Task: estimate the HSEsol result for BeMg<sub>2</sub>SeTe<sub>2</sub> (Imm2) (+2.4% biaxial strain in the (010) plane).
Answer: computed energy band gap 2.57 eV

Q: What does HSE06 give for GaIn<sub>5</sub>As<sub>3</sub>Sb<sub>3</sub> (Pmm2) (+3.6% uniaxial strain along [100], other dimensions held)?
A: The computed energy band gap is 0.21 eV.

Task: estimate the LDA result for MgPdAu<sub>6</sub> (I4/mmm) (-1.6% biaxial strain in the (001) plane).
Answer: computed energy band gap 0.00 eV

Q: What does HSE06 give for Fe3CoSi4 (R3) (+1.2% biaxial strain in the (0001) plane)?
A: The computed energy band gap is 0.00 eV.

Q: What does HSE06 give for ordered Mg<sub>0.5</sub>Hg<sub>0.25</sub>Zn<sub>0.25</sub>Se<sub>0.75</sub>S<sub>0.25</sub> (Cm) (at 4.5 GPa)?
A: The computed energy band gap is 2.47 eV.

Task: estimate the HSE06+D3 result for W2MoSe3STe2 (P1) (P1 order with 38% unlike pairs).
Answer: computed energy band gap 1.40 eV

Q: What does HSE06 give for CuBiO<sub>2</sub> (P6<sub>3</sub>/mmc)?
A: The computed energy band gap is 1.54 eV.

Q: What does HSE06 give for Tl2Bi2Se5 (P-3m1)?
A: The computed energy band gap is 0.00 eV.

Q: What does HSE12 give for NbMoWReSe8 (Pmm2) (-0.75% biaxial strain in the (010) plane)?
A: The computed energy band gap is 0.00 eV.

Task: estimate the N12-SX result for AgZn<sub>2</sub>GaS<sub>4</sub> (C2).
Answer: computed energy band gap 2.52 eV

Q: What does r2SCAN give for In4PAsSb2 (Ama2)?
A: The computed energy band gap is 0.00 eV.

Task: estimate the r2SCAN result for PuO (R-3m) (+0.8% uniaxial strain along [1-100]) (remark: doubtful: so small a gap may close between the k-points).
Answer: computed energy band gap 0.06 eV

Q: What does LDA (VWN) give for Pb<sub>3</sub>HgTe<sub>4</sub> (P4/mmm)?
A: The computed energy band gap is 0.00 eV.

Q: What does HSE06 give for ordered Hg<sub>0.8</sub>Zn<sub>0.2</sub>Se<sub>0.4</sub>Te<sub>0.6</sub> (R3m)?
A: The computed energy band gap is 0.00 eV.

Task: estimate the rev-vdW-DF2 result for Zr2HfS2Se4 (P3m1) (+1.5% biaxial strain in the (0001) plane, other dimensions held) (remark: doubtful: two programs disagree under rev-vdW-DF2).
Answer: computed energy band gap 0.39 eV

Q: What does r2SCAN give for Ni<sub>3</sub>O<sub>4</sub> (Cmmm) (+3% biaxial strain in the (001) plane)?
A: The computed energy band gap is 0.00 eV.